Simulation summary

Within hybrid DFT (HSE06), the Ti(Hf)–V(O) complex in monoclinic HfO2 in P21/c (O site with Hf coordination number 3 and average bond distance 2.08 Å, supercell moment 2 μB for charge 0, 1 μB for charge -1, metastable atomic arrangement for charge -1) (remark: the host also self-traps holes; such energies were too low in their lab check) is found to have a vertical emission energy if radiative (hole capture at charge -1) of 3.48 eV and a vertical photoionization energy (hole release from charge 0) of 5.44 eV.
Au on Cd's site in zinc-blende CdTe in F-43m (net spin 1 μB at charge 0 and 0 μB at charge -1) was studied in hybrid DFT (HSE06) (remark: such energies were too low in their lab check), where its vertical emission energy if radiative (electron capture at charge 0) equals 1.03 eV, its vertical photoionization energy (electron release from charge -1) equals 1.30 eV, its vertical emission energy if radiative (hole capture at charge -1) equals 0.22 eV and its vertical photoionization energy (hole release from charge 0) equals 0.48 eV.
Within DD-r2SCAN, the N(O)–V(O) complex in corundum (Al2O3) (spin-polarized, total moment 0 μB at charge state +3 and 1 μB at charge state +2, not the lowest-energy structure but a metastable one at charge state +2) (remark: it has rearranged away from the named sites; a lower electronic state was found; such values missed their lab check) is found to have a vertical emission energy if radiative (electron capture at charge +3) of 3.04 eV and a vertical photoionization energy (hole release from charge +3) of 7.11 eV.
As on N's site next to As on N's site in wurtzite GaN in P63mc (net spin 1 μB at charge +1 and 0 μB at charge 0) was studied in DFT (r2SCAN) (remark: such energies were too low in their lab check), where its vertical emission energy if radiative (electron capture at charge +1) equals 1.03 eV, its vertical photoionization energy (electron release from charge 0) equals 2.04 eV, its vertical emission energy if radiative (hole capture at charge 0) equals 0.32 eV and its vertical photoionization energy (hole release from charge +1) equals 1.33 eV.
A Zr(i) center in m-ZrO2 (spin-polarized, total moment 0 μB at charge state 0 and 1 μB at charge state -1, not the lowest-energy structure but a metastable one at charge state 0) was studied in DFT (r2SCAN) (remark: the host also self-traps holes; such energies were too low in their lab check), where its vertical emission energy if radiative (hole capture at charge -1) equals 3.46 eV.
Within DD-r2SCAN, C on Si's site next to Hf on Si's site in beta-Si3N4 in P63/m (net spin 0 μB at charge -2 and 1 μB at charge -3) (remark: it has rearranged away from the named sites; such values missed their lab check) is found to have a vertical emission energy if radiative (electron capture at charge -2) of 0.86 eV, a vertical photoionization energy (electron release from charge -3) of 2.73 eV, a vertical emission energy if radiative (hole capture at charge -3) of 4.22 eV and a vertical photoionization energy (hole release from charge -2) of 6.09 eV.
Interstitial C next to interstitial F in diamond cubic Si in Fd-3m (net spin 1 μB at charge 0 and 0 μB at charge -1) was studied in DFT (r2SCAN) (remark: such energies were too low in their lab check), where its vertical emission energy if radiative (electron capture at charge 0) equals 0.18 eV, its vertical photoionization energy (electron release from charge -1) equals 0.35 eV, its vertical emission energy if radiative (hole capture at charge -1) equals 0.43 eV and its vertical photoionization energy (hole release from charge 0) equals 0.59 eV.
As on Si's site next to a vacancy of Si in 4H-SiC in P63mc (on the hexagonal site of Si and the quasi-cubic site of Si, net spin 3 μB at charge 0 and 2 μB at charge -1, in a metastable form at charge -1) was studied in hybrid DFT (HSE06) (remark: the same atoms are lower as another defect; the spin is unsure; such energies were too low in their lab check), where its vertical emission energy if radiative (electron capture at charge 0) equals 0.97 eV, its vertical photoionization energy (electron release from charge -1) equals 1.55 eV, its vertical emission energy if radiative (hole capture at charge -1) equals 1.59 eV and its vertical photoionization energy (hole release from charge 0) equals 2.17 eV.
N on O's site next to a vacancy of O in bixbyite In2O3 in Ia-3 (net spin 1 μB at charge +2 and 0 μB at charge +1, in a metastable form at charge +1) was studied in DD-r2SCAN (remark: one charge is never the lowest (negative U); such values missed their lab check), where its vertical emission energy if radiative (electron capture at charge +2) equals 0.62 eV and its vertical photoionization energy (electron release from charge +1) equals 2.75 eV.
Re on Ga's site in beta-Ga2O3 in C2/m (on the Ga site with 6 O neighbours at a mean 2.00 Å, net spin 2 μB at charge +2 and 3 μB at charge +1) was studied in DFT (r2SCAN) (remark: the host also self-traps holes; such energies were too low in their lab check), where its vertical emission energy if radiative (hole capture at charge +1) equals 0.27 eV and its vertical photoionization energy (hole release from charge +2) equals 2.06 eV.
Within hybrid DFT (HSE06), Zr on C's site in C in Fd-3m (net spin 1 μB at charge +1 and 0 μB at charge 0) (remark: such energies were too low in their lab check) is found to have a vertical emission energy if radiative (electron capture at charge +1) of 4.50 eV, a vertical photoionization energy (electron release from charge 0) of 5.09 eV, a vertical emission energy if radiative (hole capture at charge 0) of 0.20 eV and a vertical photoionization energy (hole release from charge +1) of 0.79 eV.
Within DFT (r2SCAN), the N(O)–Zn(Ga) complex in InGaZnO4 in P2/m (with an ordered cation distribution, O site with local environment 2 Ga + 2 Zn, mean neighbour distance 1.99 Å, net spin moment 2 μB when the charge is +2 and 1 μB when it is +1, in a metastable geometry when it is +2) (remark: one charge is never the lowest (negative U); such energies were too low in their lab check) is found to have a vertical emission energy if radiative (electron capture at charge +2) of 0.37 eV and a vertical photoionization energy (hole release from charge +2) of 1.42 eV.
Within DFT (r2SCAN), Si on Al's site next to a vacancy of N in wurtzite AlN in P63mc (net spin 1 μB at charge +3 and 0 μB at charge +2, in a metastable form at charge +3) (remark: one charge is never the lowest (negative U); the pair isn't bound at some charges; one charge would lose its carrier to a band; such energies were too low in their lab check) is found to have a vertical emission energy if radiative (electron capture at charge +3) of 3.84 eV and a vertical photoionization energy (hole release from charge +3) of 1.06 eV.
A Fe(Ti) center in rutile TiO2 (net magnetization 4 μB (q = 0), 5 μB (q = -1)) was studied in HISS (remark: a lower electronic state was found; depends on the cell's size; such values missed their lab check), where its vertical emission energy if radiative (electron capture at charge 0) equals 2.00 eV.
Within DD-r2SCAN, a Fe(La) center in hexagonal La2O3 in P-3m1 (net magnetization 5 μB (q = 0), 4 μB (q = -1)) (remark: the host also self-traps holes; such values missed their lab check) is found to have a vertical emission energy if radiative (hole capture at charge -1) of 1.82 eV and a vertical photoionization energy (hole release from charge 0) of 5.06 eV.
The Si(As)–V(Ga) complex in GaAs (net magnetization 0 μB (q = -2), 1 μB (q = -3)) was studied in HISS (remark: the pair isn't bound at some charges; such values missed their lab check), where its vertical emission energy if radiative (electron capture at charge -2) equals 0.18 eV, its vertical photoionization energy (electron release from charge -3) equals 0.56 eV, its vertical emission energy if radiative (hole capture at charge -3) equals 1.15 eV and its vertical photoionization energy (hole release from charge -2) equals 1.54 eV.
A Fe(Hf) center in ordered Hf0.5Zr0.5O2 in Pc (net magnetization 5 μB (q = -1), 4 μB (q = -2)) was studied in DFT (r2SCAN) (remark: such energies were too low in their lab check), where its vertical emission energy if radiative (electron capture at charge -1) equals 0.70 eV and its vertical photoionization energy (electron release from charge -2) equals 2.36 eV.
Within hybrid DFT (HSE06), a C(N) center in cubic BN (net magnetization 1 μB (q = 0), 0 μB (q = -1)) (remark: such energies were too low in their lab check) is found to have a vertical emission energy if radiative (electron capture at charge 0) of 3.89 eV and a vertical photoionization energy (hole release from charge 0) of 1.90 eV.